C₆H₁₈Cl₂N₆Pt in P2₁/c, monoclinic by r2SCAN+rVV10 => average Pt Bader charge 0.67 e, average C Bader charge 0.81 e, average N Bader charge -1.27 e, average H Bader charge 0.18 e, average Cl Bader charge -0.55 e
C₁₅H₁₂CrN₂O₂S₂ in P1̄, triclinic by r2SCAN+rVV10 => average N Bader charge -1.36 e, average H Bader charge 0.07 e, average Cr Bader charge 1.18 e, average C Bader charge 0.13 e, average O Bader charge -1.22 e, average S Bader charge 0.60 e
EuCuOSe in P4/nmm, tetragonal by r2SCAN => average Eu Bader charge 1.88 e, average Cu Bader charge 0.39 e, average O Bader charge -1.33 e, average Se Bader charge -0.94 e
ordered Cs₀.₅K₀.₅ClO₄ in R3̄m, rhombohedral by r2SCAN => average Cs Bader charge 0.94 e, average K Bader charge 0.91 e, average Cl Bader charge 3.32 e, average O Bader charge -1.06 e
Sr₂Mn(CO₃)F₅ in P2₁/c, monoclinic by r2SCAN+U => average Sr Bader charge 1.74 e, average Mn Bader charge 2.00 e, average C Bader charge 2.37 e, average O Bader charge -1.29 e, average F Bader charge -0.79 e
ScCoNi₂Ga₄ in R3̄m, rhombohedral by r2SCAN => average Sc Bader charge 1.54 e, average Co Bader charge -0.23 e, average Ni Bader charge -0.52 e, average Ga Bader charge -0.07 e
Ca₂MnN₃ in Cmce, orthorhombic by r2SCAN => average Ca Bader charge 1.49 e, average Mn Bader charge 1.52 e, average N Bader charge -1.50 e
CuZnCr₄Te₈ in F4̄3m, cubic by r2SCAN+rVV10 => average Cu Bader charge 0.24 e, average Zn Bader charge 0.57 e, average Cr Bader charge 1.01 e, average Te Bader charge -0.60 e
Nb₂Cu in P4/nmm, tetragonal by r2SCAN => average Nb Bader charge 0.27 e, average Cu Bader charge -0.54 e
KFePt₃O₈ in Cm, monoclinic by r2SCAN => average K Bader charge 0.88 e, average Fe Bader charge 1.87 e, average Pt Bader charge 1.62 e, average O Bader charge -0.95 e
Ta₆VPd in I4/mmm, tetragonal by r2SCAN => average Ta Bader charge 0.18 e, average V Bader charge 0.32 e, average Pd Bader charge -1.41 e
Ca₂RhGe in Amm2, orthorhombic by r2SCAN => average Ca Bader charge 1.35 e, average Rh Bader charge -1.60 e, average Ge Bader charge -1.10 e